Calculated properties

Calculations on Ag<sub>6</sub>SiO<sub>8</sub>Se in I4<sub>1</sub>/amd, tetragonal with r2SCAN yield a nearest-neighbour Se–O distance of 1.65 angstrom, a nearest-neighbour Si–O distance of 1.65 angstrom and a nearest-neighbour Ag–O distance of 2.20 angstrom.
Calculations on olivine-type Ca<sub>2</sub>GeS<sub>4</sub> with r2SCAN+rVV10 yield a nearest-neighbour Ge–S distance of 2.19 angstrom and a nearest-neighbour Ca–S distance of 2.77 angstrom.
With r2SCAN, we obtain for YSbF<sub>8</sub> in P2<sub>1</sub>/m, monoclinic a nearest-neighbour Sb–F distance of 1.85 angstrom and a nearest-neighbour Y–F distance of 2.19 angstrom.
With r2SCAN+rVV10, we obtain for InTaS2 in P63/mmc a nearest-neighbour Ta–S distance of 2.47 angstrom and a nearest-neighbour In–S distance of 3.27 angstrom.
Calculations on ZrCl<sub>4</sub> (zirconium chloride) in P2/c, monoclinic with r2SCAN+rVV10 yield a nearest-neighbour Zr–Cl distance of 2.32 angstrom.
Calculations on V<sub>2</sub>OF<sub>5</sub> in P1, triclinic with r2SCAN+U yield a nearest-neighbour V–O distance of 1.64 angstrom and a nearest-neighbour V–F distance of 1.91 angstrom.
With r2SCAN, we obtain for Ca<sub>3</sub>Si<sub>2</sub>P<sub>4</sub> in P2<sub>1</sub>/c, monoclinic a nearest-neighbour Si–P distance of 2.22 angstrom and a nearest-neighbour Ca–P distance of 2.88 angstrom.
With r2SCAN+rVV10, we obtain for CdHg<sub>2</sub>Te<sub>2</sub>Se in Cmc2<sub>1</sub>, orthorhombic a nearest-neighbour Cd–Se distance of 2.64 angstrom, a nearest-neighbour Hg–Se distance of 2.68 angstrom and a nearest-neighbour Hg–Te distance of 2.81 angstrom.
With r2SCAN+rVV10, we obtain for In<sub>2</sub>Se<sub>5</sub> in C2/m, monoclinic a nearest-neighbour In–Se distance of 2.53 angstrom and a d<sub>NN</sub>(Se–Se) of 2.70 angstrom.
Calculations on A-site-ordered perovskite Co<sub>2</sub>LaBaO<sub>6</sub> in P4/mmm, tetragonal with r2SCAN yield a nearest-neighbour Co–O distance of 1.88 angstrom, a nearest-neighbour La–O distance of 2.63 angstrom and a nearest-neighbour Ba–O distance of 2.77 angstrom.
With r2SCAN, we obtain for SrVO<sub>6</sub>P in P2<sub>1</sub>/c, monoclinic a nearest-neighbour P–O distance of 1.51 angstrom, a nearest-neighbour V–O distance of 1.62 angstrom and a nearest-neighbour Sr–O distance of 2.44 angstrom.
With r2SCAN, we obtain for NiAs-type AlP in P63/mmc a nearest-neighbour Al–P distance of 2.52 angstrom.
With r2SCAN+rVV10, we obtain for Tl<sub>2</sub>GeS<sub>3</sub> in P-1, triclinic a nearest-neighbour Ge–S distance of 2.17 angstrom and a nearest-neighbour Tl–S distance of 2.99 angstrom.
Calculations on Zn<sub>2</sub>MgF<sub>6</sub> in P4<sub>2</sub>/mnm, tetragonal with r2SCAN yield a nearest-neighbour Mg–F distance of 1.98 angstrom and a nearest-neighbour Zn–F distance of 2.02 angstrom.
With r2SCAN+rVV10, we obtain for Bi6GeTe10 in R-3m a nearest-neighbour Ge–Te distance of 3.01 angstrom and a nearest-neighbour Bi–Te distance of 3.06 angstrom.
Calculations on x-Ca2SiO4 in P21/c with r2SCAN yield a nearest-neighbour Si–O distance of 1.62 angstrom and a nearest-neighbour Ca–O distance of 2.21 angstrom.
With r2SCAN, we obtain for Ba<sub>6</sub>SrZrB<sub>6</sub>O<sub>18</sub> in R-3, rhombohedral a nearest-neighbour B–O distance of 1.37 angstrom, a nearest-neighbour Zr–O distance of 2.09 angstrom, a nearest-neighbour Sr–O distance of 2.52 angstrom and a nearest-neighbour Ba–O distance of 2.62 angstrom.
Calculations on CaTa2O6 in C2/m with r2SCAN yield a nearest-neighbour Ta–O distance of 1.82 angstrom and a nearest-neighbour Ca–O distance of 2.35 angstrom.
With r2SCAN, we obtain for Cr<sub>4</sub>InAgS<sub>8</sub> thiospinel a nearest-neighbour Cr–S distance of 2.38 angstrom, a nearest-neighbour Ag–S distance of 2.47 angstrom and a nearest-neighbour In–S distance of 2.47 angstrom.
With r2SCAN, we obtain for Tm2Cu(SO4)2(TeO3)2 in P-1 a nearest-neighbour S–O distance of 1.46 angstrom, a nearest-neighbour Te–O distance of 1.88 angstrom, a nearest-neighbour Cu–O distance of 1.94 angstrom and a nearest-neighbour Tm–O distance of 2.22 angstrom.
Calculations on GaScBa<sub>2</sub>O<sub>5</sub> in Imma, orthorhombic with r2SCAN yield a nearest-neighbour Ga–O distance of 1.82 angstrom, a nearest-neighbour Sc–O distance of 2.12 angstrom and a nearest-neighbour Ba–O distance of 2.65 angstrom.
With r2SCAN+U, we obtain for BaNd2NiO5 in Immm a nearest-neighbour Ni–O distance of 1.92 angstrom, a nearest-neighbour Nd–O distance of 2.37 angstrom and a nearest-neighbour Ba–O distance of 2.97 angstrom.
With r2SCAN+U, we obtain for orthorhombic yttrium nickelate a nearest-neighbour Ni–O distance of 1.93 angstrom and a nearest-neighbour Y–O distance of 2.25 angstrom.
With r2SCAN+rVV10, we obtain for P<sub>2</sub>TeO<sub>6</sub>F<sub>2</sub> in P-3, trigonal a nearest-neighbour P–O distance of 1.52 angstrom, a nearest-neighbour P–F distance of 1.54 angstrom and a nearest-neighbour Te–O distance of 2.15 angstrom.
With r2SCAN+rVV10, we obtain for Nb<sub>3</sub>SBr<sub>7</sub> in P3m1, trigonal a nearest-neighbour Nb–S distance of 2.39 angstrom and a nearest-neighbour Nb–Br distance of 2.55 angstrom.
Calculations on ZnSeO<sub>3</sub> (zinc selenite) in Pnma, orthorhombic with r2SCAN yield a nearest-neighbour Se–O distance of 1.72 angstrom and a nearest-neighbour Zn–O distance of 2.06 angstrom.
With r2SCAN, we obtain for Ti<sub>7</sub>Zr<sub>5</sub>O<sub>24</sub> in P2, monoclinic a nearest-neighbour Ti–O distance of 1.85 angstrom and a nearest-neighbour Zr–O distance of 2.02 angstrom.
Calculations on NaPF<sub>6</sub> (sodium hexafluorophosphate) in Fm-3m, cubic with r2SCAN yield a nearest-neighbour P–F distance of 1.61 angstrom and a nearest-neighbour Na–F distance of 2.27 angstrom.
Calculations on CrIn<sub>2</sub>F<sub>6</sub> in P-1, triclinic with r2SCAN+U yield a nearest-neighbour Cr–F distance of 1.95 angstrom and a nearest-neighbour In–F distance of 2.09 angstrom.
Calculations on PtBa<sub>2</sub>H<sub>6</sub> in Cmce, orthorhombic with r2SCAN yield a nearest-neighbour Pt–H distance of 1.65 angstrom and a nearest-neighbour Ba–H distance of 2.64 angstrom.
With r2SCAN+rVV10, we obtain for K<sub>2</sub>P<sub>2</sub>S<sub>6</sub> in Immm, orthorhombic a nearest-neighbour P–S distance of 1.97 angstrom and a nearest-neighbour K–S distance of 3.39 angstrom.
With r2SCAN, we obtain for monoclinic double perovskite NbSmSr<sub>2</sub>O<sub>6</sub> a nearest-neighbour Nb–O distance of 2.00 angstrom, a nearest-neighbour Sm–O distance of 2.31 angstrom and a nearest-neighbour Sr–O distance of 2.50 angstrom.